Simulation summary

1. the gas-phase dissociative ionization e⁻ + GaMe2(OiPr) → GaMe(OiPr) + CH3⁺ + 2 e⁻: CCSD(T)//ωB97X-D3(BJ) (remark: not checked against measurements) thermochemical reaction threshold ΔE(0 K) 13.06 eV
2. dissociative (e,2e) reaction of gas-phase CHFClI leading to neutral CHClI and the F⁺ ion: ωB97M-V//ωB97X-D3(BJ) thermochemical reaction threshold ΔE(0 K) 22.00 eV
3. gas-phase dissociative ionization e⁻ + AgCp → Ag⁺ + Cp + 2 e⁻: PBE0-D3(BJ)//ωB97X-D3(BJ) (remark: not checked against measurements) thermochemical reaction threshold ΔE(0 K) 9.06 eV
4. gas-phase dissociative electron attachment e⁻ + Si(OMe)2(OiPr) → Si(OMe)2 + OiPr⁻: ωB97M-V//ωB97X-D3(BJ) (remark: not checked against measurements) thermochemical reaction threshold ΔE(0 K) 0.97 eV
5. dissociative (e,2e) reaction of gas-phase TeH(SiH$_3$) leading to neutral Te(SiH$_3$) and the H⁺ ion: ωB97M-V//ωB97X-D3(BJ) (remark: not checked against measurements) thermochemical reaction threshold ΔE(0 K) 16.13 eV
6. gas-phase dissociative ionization e⁻ + S2 → S⁺ + S + 2 e⁻, parent molecule: disulfur: CCSD(T)//ωB97X-D3(BJ) (remark: not checked against measurements) thermochemical reaction threshold ΔE(0 K) 14.53 eV
7. gas-phase dissociative electron attachment e⁻ + SiEtCl2 → SiEtCl + Cl⁻: r2SCAN-D4//ωB97X-D3(BJ) (remark: not checked against measurements) thermochemical reaction threshold ΔE(0 K) 0.14 eV
8. gas-phase ion-pair dissociation e⁻ + SiCl(OSiH$_3$) → Si(OSiH$_3$)⁺ + Cl⁻ + e⁻: r2SCAN-D4//ωB97X-D3(BJ) (remark: not checked against measurements) thermochemical reaction threshold ΔE(0 K) 7.49 eV
9. the gas-phase dissociative ionization e⁻ + Li(Me-amd) → Li + Me-amd⁺ (rearranged) + 2 e⁻, Me-amd: N,N'-dimethylacetamidinato: ωB97M-V//ωB97X-D3(BJ) (remark: not checked against measurements) thermochemical reaction threshold ΔE(0 K) 11.98 eV
10. dissociative electron attachment to gas-phase ClO$_3$F yielding F⁻ and ClO$_3$: PBE0-D3(BJ)//ωB97X-D3(BJ) (remark: not checked against measurements) thermochemical reaction threshold ΔE(0 K) -0.57 eV
11. the gas-phase dissociative ionization e⁻ + AlCl3(CO) → AlCl2(CO)⁺ + Cl + 2 e⁻: B2GP-PLYP-D3(BJ)//ωB97X-D3(BJ) (remark: not checked against measurements) thermochemical reaction threshold ΔE(0 K) 12.02 eV
12. ionizing electron–HfCl$_4$(CO) collision in the gas phase that yields the HfCl$_4$ cation, a neutral CO fragment and 2 free electrons: r2SCAN-D4//ωB97X-D3(BJ) (remark: not checked against measurements) thermochemical reaction threshold ΔE(0 K) 11.48 eV
13. gas-phase dissociative ionization e⁻ + BH2(OEt) → BH(OEt) + H⁺ + 2 e⁻: CCSD(T)//ωB97X-D3(BJ) (remark: not checked against measurements) thermochemical reaction threshold ΔE(0 K) 18.03 eV
14. the gas-phase dissociative electron attachment e⁻ + SnF3I → SnF2I + F⁻: PBE0-D3(BJ)//ωB97X-D3(BJ) (remark: not checked against measurements) thermochemical reaction threshold ΔE(0 K) 1.13 eV
15. gas-phase dissociative electron attachment e⁻ + AlCl2(OMe) → AlCl(OMe)⁻ + Cl: PBE0-D3(BJ)//ωB97X-D3(BJ) (remark: not checked against measurements) thermochemical reaction threshold ΔE(0 K) 3.03 eV
16. TiO⁻ formation by electron attachment to gas-phase Ti(O)H with loss of a neutral hydrogen atom: PBE0-D3(BJ)//ωB97X-D3(BJ) (remark: not checked against measurements) thermochemical reaction threshold ΔE(0 K) 1.34 eV
17. ionizing electron–In(SiH$_3$)$_3$ collision in the gas phase that yields the In(SiH$_3$)$_2$ cation, a neutral SiH$_3$ fragment and 2 free electrons: ωB97M-V//ωB97X-D3(BJ) (remark: not checked against measurements) thermochemical reaction threshold ΔE(0 K) 8.65 eV
18. gas-phase ion-pair formation e⁻ + WMe6 → WMe5⁺ + CH3⁻ + e⁻: ωB97M-V//ωB97X-D3(BJ) (remark: not checked against measurements) thermochemical reaction threshold ΔE(0 K) 8.04 eV
19. dissociative (e,2e) reaction of gas-phase SiClI$_3$ leading to neutral SiClI$_2$ and the I⁺ ion: r2SCAN-D4//ωB97X-D3(BJ) (remark: not checked against measurements) thermochemical reaction threshold ΔE(0 K) 13.13 eV
20. gas-phase electron-impact dissociative ionization e + SeBr$_4$ → SeBr$_3$⁺ + Br + 2e: PBE0-D3(BJ)//ωB97X-D3(BJ) (remark: not checked against measurements) thermochemical reaction threshold ΔE(0 K) 9.21 eV
21. the gas-phase dissociative electron attachment e⁻ + InCl2(OtBu) → InCl(OtBu) + Cl⁻: PBE0-D3(BJ)//ωB97X-D3(BJ) (remark: not checked against measurements) thermochemical reaction threshold ΔE(0 K) 0.13 eV
22. gas-phase electron-impact dissociative ionization e + WO$_2$I$_2$ → WO$_2$I⁺ + I + 2e: B2GP-PLYP-D3(BJ)//ωB97X-D3(BJ) (remark: not checked against measurements) thermochemical reaction threshold ΔE(0 K) 12.36 eV
23. gas-phase dissociative electron attachment e⁻ + GaMe(NCO) → Ga(NCO)⁻ + CH3: CCSD(T)//ωB97X-D3(BJ) (remark: not checked against measurements) thermochemical reaction threshold ΔE(0 K) 0.54 eV
24. the gas-phase dissociative electron attachment e⁻ + IrMe(CO) → Ir(CO) + CH3⁻: CCSD(T)//ωB97X-D3(BJ) (remark: not checked against measurements) thermochemical reaction threshold ΔE(0 K) 2.34 eV
25. gas-phase dissociative electron attachment e⁻ + Zr(MeCp)2Me(OMe) → Zr(MeCp)2(OMe) + CH3⁻: r2SCAN-D4//ωB97X-D3(BJ) (remark: not checked against measurements) thermochemical reaction threshold ΔE(0 K) 2.43 eV
26. NH$_2$CH$_2$CH$_2$NH⁻ formation by electron attachment to gas-phase H$_2$NCH$_2$CH$_2$NH$_2$ with loss of a neutral hydrogen atom, parent molecule: ethylenediamine: r2SCAN-D4//ωB97X-D3(BJ) (remark: not checked against measurements) thermochemical reaction threshold ΔE(0 K) 3.29 eV
27. gas-phase ion-pair dissociation e⁻ + AlCl2(SH) → AlCl(SH)⁺ + Cl⁻ + e⁻: B2GP-PLYP-D3(BJ)//ωB97X-D3(BJ) (remark: not checked against measurements) thermochemical reaction threshold ΔE(0 K) 8.85 eV
28. gas-phase dissociative electron attachment e⁻ + TaF4(OtBu) → TaF4 + OtBu⁻: PBE0-D3(BJ)//ωB97X-D3(BJ) (remark: not checked against measurements) thermochemical reaction threshold ΔE(0 K) 3.01 eV
29. gas-phase dissociative electron attachment e⁻ + SiH3(hmds) → SiH2(hmds) + H⁻, hmds: bis(trimethylsilyl)amido: r2SCAN-D4//ωB97X-D3(BJ) (remark: not checked against measurements) thermochemical reaction threshold ΔE(0 K) 2.98 eV
30. dissociative electron attachment to gas-phase Ga(SiH$_3$)$_3$ producing Ga(SiH$_3$)$_2$⁻ and SiH$_3$: B2GP-PLYP-D3(BJ)//ωB97X-D3(BJ) (remark: not checked against measurements) thermochemical reaction threshold ΔE(0 K) 1.01 eV
31. the gas-phase dissociative electron attachment e⁻ + SnH2(tBu) → SnH2 + tBu⁻: CCSD(T)//ωB97X-D3(BJ) (remark: not checked against measurements) thermochemical reaction threshold ΔE(0 K) 1.41 eV
32. dissociative electron attachment to gas-phase RuOF2 yielding RuF2⁻ + O: PBE0-D3(BJ)//ωB97X-D3(BJ) (remark: not checked against measurements) thermochemical reaction threshold ΔE(0 K) 2.09 eV